{"compound": "YAgHfSe4", "space_group": "P4122", "method": "HSE06 hybrid DFT", "calculated band-gap energy [eV]": 1.6}
{"compound": "Ba4IrPb12", "space_group": "Im-3m", "method": "r2SCAN meta-GGA", "calculated band-gap energy [eV]": 0.0}